rev-vdW-DF2 run on one W atom in Ru(10-11) (substitutional site, top surface layer) (remark: this method missed its lab check on pure metals) finished: ΔE_sub (W from W(s), Ru to Ru(s)) = 0.00 eV, segregation energy relative to the equivalent site 4.4 Å below the surface (negative if this site is favored) = 0.28 eV
rev-vdW-DF2 run on Pt_Si defect 2.6 Å beneath the Si/Ti-terminated (0001) surface of Ti₅Si₃ (remark: this method missed its lab check on pure metals) finished: ΔE_sub (Pt from Pt(s), Si to Si(s)) = 0.17 eV, segregation energy relative to the equivalent site 5.1 Å below the surface (negative if this site is favored) = -0.29 eV
r2SCAN+rVV10 on rescaled rev-vdW-DF2 geometries run on Co/Si-terminated CoSi₂(110) slab with Ta substituted for one of its top-layer Si atoms (remark: the same calculation in rev-vdW-DF2 missed its lab check on pure metals) finished: ΔE_sub (Ta from Ta(s), Si to Si(s)) = 1.08 eV, segregation energy relative to the equivalent site 3.8 Å below the surface (negative if this site is favored) = 0.46 eV
rev-vdW-DF2 run on substitutional Br on the Si site 4.6 Å below the Si/Ti-terminated C54-TiSi₂(131) surface, unit cell with a < b < c (remark: this method missed its lab check on pure metals) finished: ΔE for host + HBr(g) → host with Br replacing one Si + ½ H₂(g) + Si(s) = 1.63 eV
BEEF-vdW on rescaled rev-vdW-DF2 geometries run on Si-terminated ZrSi₂(021) with one Zr atom 4.6 Å below the surface replaced by Ti, axes labelled so that c < a < b (remark: the same calculation in rev-vdW-DF2 missed its lab check on pure metals) finished: ΔE_sub (Ti from Ti(s), Zr to Zr(s)) = 0.53 eV
rev-vdW-DF2 run on Mg_Ni defect 5.0 Å beneath the Ni/Si-terminated (010) surface of NiSi, b < a < c setting (remark: this method missed its lab check on pure metals) finished: formation energy of substitutional Mg on the Ni site, referenced to solid Mg and ferromagnetic solid Ni = 2.48 eV